First-principles data

crystal	case	functional	remark	result
am-Al2O3 with a surface OH concentration of 7.2 per nm²	surface Al atom (bonded to 4 O, and to N of the adsorbate; 1.7 Å below the adsorbate-free surface's top heavy atom) beside intact adsorbed SiMe3(NMe2), coverage 0.90 per nm²	PBEsol ΔSCF on r²SCAN+rVV10 geometries	its lab check passed, but had no case like this; one small patch, and a learned potential made the glass; the surface is metastable, as it has a lower form	core-level Al 2p3/2 binding-energy shift (relative to the substrate's own line) 0.66 eV
(NH2 + H)/AlN(10-10) (one Al-NH2 bond per top Al, one N-H bond per top N)	Al atom (in CH3AlCl; bonded to C and Cl, and to 2 N of the surface) of the adsorbed product of the step N-H* + AlMe2Cl → N-AlMeCl* + CH4, coverage 1.08 per nm²	HSE06 ΔSCF on r²SCAN+rVV10 geometries	its lab check passed, but had no case like this; the product may have lower forms	core-level Al 2p3/2 binding-energy shift (relative to the substrate's own line) 0.61 eV
Ir(111)-(2×2) with 0.25 ML of O in fcc sites	Al atom (in CH3AlCl; bonded to Cl and C, and to O and 2 Ir of the surface) of reacted AlMe2Cl (split into CH3AlCl (on Ir and O) and CH3 (on O)), coverage 0.98 per nm²	RPBE ΔSCF on r²SCAN+rVV10 geometries	not checked against measurements; other products may be lower	core-level Al 2p3/2 binding-energy shift (relative to Al bonded to 2 C and Cl in gaseous AlMe2Cl, after adding the adsorbate-free surface's work function) -1.41 eV
O-covered Mo(110) (0.50 ML, threefold sites, 2×1)	Al atom (in C4H10AlO; bonded to O and C, and to 2 O of the surface) of reacted AlMe2(OiPr) (split into C4H10AlO (on Mo and O) and CH3 (on Mo)), coverage 0.89 per nm²	PBEsol ΔSCF on r²SCAN+rVV10 geometries	not checked against measurements; other products may be lower	core-level Al 2p3/2 binding-energy shift (relative to Al bonded to O and 2 C in gaseous AlMe2(OiPr), after adding the adsorbate-free surface's work function) -0.25 eV
bare C54-TiSi2(001)	Al atom (bonded to 2 C and Cl, and to Si and Ti of the surface) of intact adsorbed AlMe2Cl, coverage 0.64 per nm²	PBEsol ΔSCF on r²SCAN+rVV10 geometries	not checked against measurements; the thin slab distorts; the surface is metastable, as it has a lower form; at best metastable, as a reacted form is lower	core-level Al 2p3/2 binding-energy shift (relative to Al bonded to 2 C and Cl in gaseous AlMe2Cl, after adding the adsorbate-free surface's work function) -3.21 eV
pristine NiAl (110) facet	surface Al atom (bonded to 6 Ni and 4 Al, and to C of the adsorbate; level with the adsorbate-free surface's top heavy atom) beside reacted CF (split into C (on Al and Ni) and F (on Al)), coverage 1.08 per nm²	r²SCAN ΔSCF on r²SCAN+rVV10 geometries	its lab check passed, but had no case like this; other products may be lower	core-level Al 2p3/2 binding-energy shift (relative to the substrate's own line) 0.17 eV; initial-state part of the Al 2p3/2 shift (relative to the substrate's own line) 0.33 eV; final-state (screening) part of the Al 2p3/2 shift (relative to the substrate's own line) -0.16 eV
pristine RuAl (110) facet	surface Al atom (bonded to 6 Ru and 2 Al, and to F of the adsorbate; 0.1 Å above the adsorbate-free surface's top heavy atom; one of 2 alike) beside intact adsorbed WF6, coverage 1.00 per nm²	r²SCAN ΔSCF on r²SCAN+rVV10 geometries	its lab check passed, but had no case like this; partly dissociated, with a bond stretched by over 18%; at best metastable, as a reacted form is lower	core-level Al 2p3/2 binding-energy shift (relative to the substrate's own line) 0.80 eV; initial-state part of the Al 2p3/2 shift (relative to the substrate's own line) 0.85 eV; final-state (screening) part of the Al 2p3/2 shift (relative to the substrate's own line) -0.05 eV
clean (111) surface of copper	Al atom (bonded to 3 F, and to Cu of the surface) of intact adsorbed AlF3, coverage 1.14 per nm²	r²SCAN ΔSCF on r²SCAN+rVV10 geometries	not checked against measurements	core-level Al 2p3/2 binding-energy shift (relative to Al bonded to 3 F in gaseous AlF3, after adding the adsorbate-free surface's work function) -5.26 eV; initial-state part of the Al 2p3/2 shift (relative to Al bonded to 3 F in gaseous AlF3, after adding the adsorbate-free surface's work function) -1.43 eV; final-state (screening) part of the Al 2p3/2 shift (relative to Al bonded to 3 F in gaseous AlF3, after adding the adsorbate-free surface's work function) -3.83 eV
am-InGaZnO4 with a surface OH concentration of 6.9 per nm²	Al atom (bonded to 3 Cl, and to O of the surface) of intact adsorbed AlCl3, coverage 0.86 per nm²	PBEsol ΔSCF on r²SCAN+rVV10 geometries	not checked against measurements; one small patch, and a learned potential made the glass; the surface is metastable, as it has a lower form; a bond of the surface opens	core-level Al 2p3/2 binding-energy shift (relative to Al bonded to 3 Cl in gaseous AlCl3) -3.17 eV
Ru(0001)-(2×2) with 0.25 ML of O in hcp sites	Al atom (bonded to 3 C, and to O of the surface) of intact adsorbed AlEt3, coverage 0.99 per nm²	r²SCAN ΔSCF on r²SCAN+rVV10 geometries	not checked against measurements	core-level Al 2p3/2 binding-energy shift (relative to Al bonded to 3 C in gaseous AlEt3, after adding the adsorbate-free surface's work function) -1.89 eV; initial-state part of the Al 2p3/2 shift (relative to Al bonded to 3 C in gaseous AlEt3, after adding the adsorbate-free surface's work function) 0.16 eV; final-state (screening) part of the Al 2p3/2 shift (relative to Al bonded to 3 C in gaseous AlEt3, after adding the adsorbate-free surface's work function) -2.05 eV
fluorine-terminated (101) surface of α-cristobalite SiO2 with 4.9 F atoms/nm²	Al atom (bonded to 3 Cl, and to F of the surface) of intact adsorbed AlCl3, coverage 0.61 per nm²	PBEsol ΔSCF on r²SCAN+rVV10 geometries	not checked against measurements	core-level Al 2p3/2 binding-energy shift (relative to Al bonded to 3 Cl in gaseous AlCl3) -1.15 eV
gaseous triisobutylaluminium (Al(iBu)3)	Al atom (bonded to 3 C), isolated molecule	HSE06 ΔSCF on r²SCAN+rVV10 geometries	its lab check passed, but lacked some of these elements	core-level Al 2p3/2 binding-energy shift (relative to Al bonded to 3 Cl in gaseous AlCl3) -3.99 eV